Computed values

According to LC-ωPBE, near-interface Si dangling bond (back bonds: 2 N, 1 O) in Si4O5N2 on Si(001) (4.1 Å into the amorphous Si4O5N2 from interface 1, total charge 0, reaction: Si• + NH3 → Si-NH2 + H) (remark: one path at one site in one model; the bonds that change differ from those named; not checked against measurements) has a reverse barrier of 0.26 eV. At the r2SCAN+rVV10 level, the etch step *ReF2 + *F → ReF3(g) (the Re is an adatom, and takes F from the terrace) on Re(0001) with 3.8 F/nm² on the terrace (in-plane supercell area: 1.05 nm2) (remark: not checked against measurements; a structure isn't fully relaxed) shows a reverse barrier (from the adsorbed products) of 0.57 eV. At the rev-vdW-DF2//r2SCAN+rVV10 level, the etch step (*O)3Hf(OH) + HCl(g) → (*O)3HfCl + H2O(g) (HCl replacing OH; Hf in place of the reacting Si atom) on α-cristobalite SiO2(101) surface with 4.9 single silanols/nm² (lateral cell size: 1.63 nm²) (remark: r2SCAN+rVV10 missed its lab check on barriers; a higher saddle may lie on the way; the saddle covers only a later part of the step; the saddle covers only part of the step) shows a reverse barrier (from the adsorbed products) of 0.12 eV. At the HISS level, AsGaIn≡As• near Al2O3 on As-terminated In0.5Ga0.5As(001) (1.3 Å into the In0.5Ga0.5As from interface 1, the upper As-terminated (001) face of In0.5Ga0.5As against Al2O3, total charge 0, reaction: As• + H2O → As-OH + H) (remark: one path at one site in one model; the released atom ends up bonded, not free; an end point may not be fully relaxed; may include a change elsewhere in the stack; more than one step, with one saddle converged; not checked against measurements) shows a reverse barrier of 0.98 eV. At the HSE06-D3(BJ)//r2SCAN+rVV10 level, the reaction SiH2CH3* + H* → SiH2* + CH4(g) (elimination from an adsorbed fragment; the group's CH3 leaves with the other site's H) at two neighbouring atoms of a step's edge (Si-SiH2CH3 and Si-H) on H-covered Si(001)-(2×1) with unrebonded SB step edges, apart from the reacting sites (4.73 nm² simulation cell) (remark: not checked against measurements; the path's product lies well above the lowest) shows a reverse barrier (from the adsorbed products) of 0.78 eV. According to LC-ωPBE, a Si dangling bond (backed by two Si and one O) near the interface of SiO2 on Si(001) (1.2 Å into the Si from interface 1, total charge 0, reaction: Si• + H2S → Si-SH + H) (remark: one path at one site in one model; the bonds that change differ from those named; the released atom ends up bonded, not free; not checked against measurements) has a reverse barrier of 1.44 eV. According to HISS, a regular O atom near the interface of amorphous Al2O3 on β-Ga2O3(-201) (3.4 Å into the amorphous Al2O3 from interface 2, total charge +1, reaction: O-H → H on another O, sought towards the channel's middle) (remark: one path at one site in one model; the products have a lower arrangement; not checked against measurements) has a reverse barrier of 0.47 eV and a reaction energy (final less initial state) of 0.21 eV. At the HSE06 level, an As_2O≡Ga• centre near the interface of Al2O3 on Ga-terminated GaAs(001) (0.5 Å into the GaAs from interface 2, the lower cation-terminated (001) face of GaAs against Al2O3, total charge 0, reaction: Ga• + NH3 → Ga-NH2 + H) (remark: one path at one site in one model; the released atom ends up bonded, not free; not checked against measurements) shows a reverse barrier of 0.43 eV. At the HISS level, a Si-centred dangling bond with mixed Si₂O back-bonding near SiO2 on Si-strained Si0.75Ge0.25(001) (0.7 Å into the Si0.75Ge0.25 from interface 2, total charge 0, reaction: Si-H + HF → Si-F + H2) (remark: one path at one site in one model; an end point may not be fully relaxed; the products have a lower arrangement; not checked against measurements) shows a reverse barrier of 1.67 eV and a reaction energy (final less initial state) of -0.22 eV. According to r2SCAN+rVV10, the reaction Hf(NMe2)4 → Hf(NMe2)3* + NMe2* (dissociative adsorption) on bare bixbyite In2O3(111) (1.78 nm² cell) (remark: this method missed its lab check on barriers; a higher saddle may lie on the way; charge probably enters the slab's conduction band, so it's sensitive to the k-mesh and method; the saddle covers only a later part of the step) has a reverse barrier of 1.11 eV. At the r²SCAN level, a Si dangling bond bonded to two C atoms and one N atom near the interface between nitrided SiO2 and 4H-SiC(11-20) (0.6 Å into the 4H-SiC from interface 1, total charge 0, reaction: Si• + H2O → Si-OH + H) (remark: one path at one site in one model; an end point may not be fully relaxed; more than one step, with one saddle converged; the path dips below its end; not checked against measurements) shows a reverse barrier of 0.87 eV. According to r2SCAN+rVV10, the etch step *Al + *OH + HBr(g) → *Al-Br + H2O(g) (HBr turning OH into H2O) on amorphous Al2O3 with 7.2 OH per nm² (1.11 nm² cell) (remark: not checked against measurements; a higher saddle may lie on the way; a lower path may exist; one patch of a glass that a learned potential made; other bonds change too; the saddle covers only a later part of the step; the saddle covers only part of the step; the surface is metastable, as it has a lower form) has a reverse barrier (from the adsorbed products) of 0.13 eV. At the r2SCAN+rVV10 level, an O vacancy near the interface of monoclinic HfO2(001) on amorphous SiO2 (6.0 Å into the amorphous SiO2 from interface 1, total charge 0, reaction: Si-Si + H2 → Si-H + H-Si) (remark: one path at one site in one model; an end point may not be fully relaxed; not checked against measurements) shows a reverse barrier of 2.51 eV. At the HISS level, a Ga DB backed by three N atoms near the GaN(0001)/Al2SiO5 interface (0.9 Å into the GaN from interface 1, the Ga face, (0001), of GaN against Al2SiO5, total charge 0, reaction: Ga• + H2 → Ga-H + H) (remark: one path at one site in one model; the end was held apart, and is no minimum; the released atom ends up bonded, not free; not checked against measurements) shows a reverse barrier of 0.16 eV and a reaction energy (final less initial state) of 0.45 eV. According to rev-vdW-DF2//r2SCAN+rVV10, the etch step (*N)3Si(NH2) + HF(g) → (*N)3SiF + NH3(g) (HF replacing NH2) on NH2/NH-terminated β-Si3N4(10-10) (4.5 NH2/nm², 4.5 NH/nm²) (lateral cell size: 1.32 nm²) (remark: r2SCAN+rVV10 missed its lab check on barriers; a higher saddle may lie on the way; the saddle covers only a later part of the step; the saddle covers only part of the step) has a reverse barrier (from the adsorbed products) of 1.54 eV. According to rev-vdW-DF2//r2SCAN+rVV10, the reaction CH3* + H* → CH4(g) (recombinative desorption) at two neighbouring atoms of a step's edge (Ge-CH3 and Ge-H) on otherwise H-covered Si(001)-2×1 with unrebonded SB steps (4.73 nm² cell) (remark: r2SCAN+rVV10 missed its lab check on barriers; a spin crossing wasn't calculated; a state with two lone dangling bonds may have a lower, spin-polarized form; its electronic state is in doubt) has a reverse barrier (from the adsorbed products) of 1.20 eV. At the ωB97M-V//r2SCAN+rVV10 level, the reaction O-H* + O-SiMe2(NMe2)* → (O)2SiMe2* + HNMe2 (later ligand exchange; following O-H* + SiMe2(NMe2)2 → O-SiMe2(NMe2)* + HNMe2; the grafted Si is bonded to one O of the surface) on amorphous InGaZnO4 with a surface OH concentration of 6.9 per nm² (1.16 nm² simulation cell) (remark: r2SCAN+rVV10 missed its lab check on barriers; a higher saddle may lie on the way; may be largely strain; one patch of a glass that a learned potential made; other bonds change too; the saddle covers only part of the step) shows a reverse barrier (from the adsorbed products) of 0.31 eV and an overall barrier (largest rise from any state to a later one, desorption included) of 1.17 eV. According to RPBE, Si dangling bond with two Si and one O back bonds near the interface of Si(001) with a HfO2/SiO2 stack (0.6 Å into the Si from interface 1, the upper (001) face of Si against SiO2, total charge 0, reaction: Si-H → H in one of that atom's back bonds) (remark: one path at one site in one model; the end is hardly a minimum; the same calculation in HSE06 missed its lab check) has a reverse barrier of 0.00 eV and a reaction energy (final less initial state) of 1.99 eV. At the RPBE level, a Si dangling bond (backed by two Si and one O) near the interface of HfO2 on Si(001) (0.6 Å into the Si from interface 2, the lower (001) face of Si against HfO2, total charge 0, reaction: Si• + NH3 → Si-NH2 + H) (remark: one path at one site in one model; the bonds that change differ from those named; the released atom ends up bonded, not free; not checked against measurements) shows a reverse barrier of 0.35 eV. At the HSE06-D3(BJ)//r2SCAN+rVV10 level, the reaction GaCH3(g) + H* → GaH(CH3)* (insertion in a surface bond) at a surface Ga atom on H-covered GaN(0001) (H on three top atoms in four, 1.05 nm² cell) (remark: not checked against measurements; other bonds change too) shows a reverse barrier of 1.39 eV. At the HSE06 level, an N dangling bond (backed by two Ga and one Al) near the interface of Si3N4 on the polar faces of Al0.25Ga0.75N (1.0 Å into the Al0.25Ga0.75N from interface 2, the N face, (000-1), of Al0.25Ga0.75N against Si3N4, total charge +1, reaction: N-H + H on an anion → bare N + H2) (remark: one path at one site in one model; the bonds that change differ from those named; the end was held apart, and is no minimum; the H2 is bound to the site; a doubtful saddle; no saddle lies above both ends; more than one step, with one saddle converged; a lower spin state wasn't relaxed; not checked against measurements) shows a reverse barrier of 0.00 eV. At the r²SCAN level, V_O defect in the interface region of a-Al2O3 on a-InGaZnO4 (0.6 Å into the amorphous Al2O3 from interface 1, total charge 0, reaction: the O vacancy + H2 → 2 H on its cations) (remark: one path at one site in one model; may include a change elsewhere in the stack; its electrons have left the vacancy; not checked against measurements) shows a reverse barrier of 0.92 eV. According to HISS, V_O defect in the interface region of a-HfO2 on a-InGaZnO4 (0.7 Å into the amorphous HfO2 from interface 2, total charge +2, reaction: H in the O vacancy + H on a nearby anion → the vacancy + H2) (remark: one path at one site in one model; not checked against measurements) has a reverse barrier of 0.38 eV. According to r2SCAN+rVV10, the reaction GaCl3(g) + H* → GaCl2* + HCl(g) (exchange with a surface group; the molecule's Cl atom bonds to the surface group's H atom, and the rest of the molecule stays on the surface) at a surface Al atom on AlN (0001) face covered with adsorbed hydrogen (three-quarters of the surface atoms H-terminated, A = 1.00 nm² per cell) (remark: not checked against measurements; other bonds change too) has a reverse barrier (from the adsorbed products) of 1.33 eV.